DFT results

At the r2SCAN with HSE06 band edges level, Cl on S's site in NdSF (space group P4/nmm) (in the growth that favours it most) (remark: further charges may be stable; Its formation energy is below zero at every Fermi level, so either the crystal takes up this defect in bulk, or a competing phase that would limit it isn't listed) shows a formation energy at the VBM for charge state +1 of -2.51 eV and a formation energy at the VBM for charge state 0 of -0.38 eV.
At the r2SCAN+rVV10 level, the (10-10) surface of Sr3Te2Se (space group P-3m1) (ending in Sr (out of SrTe) over Te (out of SrTe) and SrSe, from the bulk band edges) shows an electron affinity of 0.91 eV.
At the r2SCAN with HSE06 band edges level, Li on Ca's site in Ca4SiN4 (space group P21/c) (site 4e at 0.35 0.65 0.23) shows a (0/-1) thermodynamic transition level above the valence band edge of 0.71 eV and a (0/-1) thermodynamic transition level below the conduction band edge of 1.75 eV.
At the r2SCAN+rVV10 with HSE06 band edges level, V(H) in C₆H₇BrO₃ (space group P2₁2₁2₁) (crystallographic site 4a located at 0.18, 0.22, 0.18) (remark: further charges may be stable) shows an E_ZPL (hole capture, initial charge -1) of 3.32 eV, a reorganization energy for hole capture by the q = -1 defect of 0.83 eV, an avg. phonon energy (h⁺ capture at q = -1) of 99 meV, a classical hole capture barrier (q = -1) of 1.85 eV, a photoluminescence peak energy for radiative recombination of a valence-band hole with the defect in charge state -1 of 2.49 eV and a PL FWHM (300 K, hole capture, initial charge -1) of 0.69 eV.